| Compound | Space group | Case | Functional | Result |
|---|---|---|---|---|
| SrZr4C3N2 | R-3m | (0001) surface | r2SCAN | surface energy 1.5 J/m2 |
| La3BeAlO7 | P63 | - | r²SCAN+U | shear modulus 63 GPa; Young's modulus 164 GPa |
| NaCl-type ScAs | - | - | r2SCAN | bulk modulus 92 GPa |
| LiAcMgN2 | P2/m | - | DD-r²SCANH with spin-orbit coupling | computed band gap 2.6 eV |
| CdZnSn2O6 | Ibca | - | r2SCAN | volume 12 Å³/atom |
| Pt7Ag5B2 | P31m | - | r2SCAN | shear modulus 51 GPa; Young's modulus 141 GPa |
| MnNi2(013) slab | Immm | - | r2SCAN | work function 4.8 eV |
| Ba2La2Bi3 | I213 | (211) surface | PET-MAD | adsorption energy of whole N2 by a learned potential, which relaxed the structures -2.18 eV |
| Hg2SO3F4 | P21 | - | HSE06+D3 | magnetic moment 0.0 μB/atom |
| Mg3Ag5 | P-4m2 | - | r2SCAN | shear modulus 23 GPa; Young's modulus 64 GPa |
| Y4InBi3As(001) slab | P4/nmm | slab: large | BEEF-vdW, on RPBE's structures | adsorption energy of H by BEEF-vdW 0.72 eV; adsorption energy of CO by BEEF-vdW -0.63 eV; adsorption energy of H less that of CO by BEEF-vdW 1.35 eV |
| InHf3S6 | C2/m | metal: Zn, role: anode | r²SCAN+rVV10 | capacity for Zn down to 0.05 V 0 mAh/g |
| HfGe2 | P-4m2 | - | r2SCAN | magnetic moment 0.0 μB/atom |
| Ag3Ga2(AsO4)3 | Ia-3d | - | r2SCAN | magnetic moment 0.0 μB/atom |
| LiMgGeS3 | P-31m | - | r²SCAN+rVV10 | magnetic moment 0.0 μB/atom |
| B2 MgAu | Pm-3m | (110) surface | RPBE | adsorption energy of Cl by RPBE -1.32 eV |
| Na2Fe3O6 | C2/m | - | r²SCAN+U+rVV10 | density 4.12 g/cm³; energy above competing phases 55 meV/atom |
| LiMgSn2Ta3WO16 | P-421m | - | r2SCAN | formation energy -2.6 eV/atom |
| V5S9 | Cm | - | r2SCAN | density 3.60 g/cm³; energy above competing phases 41 meV/atom; cohesive energy 4.65 eV/atom; states at Fermi level 0.26 per eV per atom |
| InGa3Sb4(210) slab | P-43m | - | r²SCAN+rVV10 | surface energy 0.8 J/m2 |
| Ni6Ag3Cd2In13(001) slab | Amm2 | - | the study of adsorption in BEEF-vdW (on RPBE's structures) | spread of the adsorption energy of C over BEEF-vdW's ensemble 0.26 eV; spread of the adsorption energy of CH3 over BEEF-vdW's ensemble 0.09 eV; spread of the adsorption energy of C less that of CH3 over BEEF-vdW's ensemble 0.23 eV |
| YBiSc2(BO3)4 | P-1 | (2-11) surface | r2SCAN | surface energy 0.9 J/m2 |
| Mg2CrN3(12-1) slab | P-1 | - | r2SCAN | surface energy 0.9 J/m2 |
| antiperovskite Ca3BiN | Pm-3m | - | HSE06 | computed band gap 1.1 eV |